Computed values

compound & symmetry & system & method & surface energy [J/m2] \\
\hline
W$_2$Si & I4/mcm & (332) facet & r²SCAN+rVV10 & 3.04 \\